We ran PBE+D3(BJ) on ordered MoSe1.25Te0.75 in P3m1, No. 156 and found that its a is 3.353 Å, its unit-cell parameter c is 26.09 Å, its density ρ is 7.591 g/cc, its nearest-neighbor distance averaged over all atoms is 2.576 Å, its minimum distance from Te to its nearest neighbors is 2.701 Å and its longest Te–neighbour distance in the first coordination sphere is 2.702 Å.

When NaAg2CrF6 in P21/c is calculated with PBE+U, the a is 5.785 Å, the b-axis lattice constant is 5.881 Å, the unit-cell parameter c is 10.05 Å and the angle between the a and c axes of the conventional cell is 125.1 deg.

We ran DFT (PBE) on PbSi4C5 in R3m, No. 160 (uniaxial [0001] strain of +1%) and found that its a is 3.215 Å, its unit-cell parameter c is 40.37 Å, its density ρ is 5.233 g/cc, its nearest-neighbor distance averaged over all atoms is 1.923 Å, its minimum distance from Si to its nearest neighbors is 1.847 Å and its longest Si–neighbour distance in the first coordination sphere is 1.959 Å.

We ran DFT (PBEsol) on TaTiV2O8 in Cm (-2% biaxial strain in the (001) plane) and found that its a is 12.08 Å, its b-axis lattice constant is 3.713 Å, its unit-cell parameter c is 6.554 Å, its density ρ is 5.424 g/cc, its nearest-neighbor distance averaged over all atoms is 1.851 Å and its minimum distance from O to its nearest neighbors is 1.721 Å.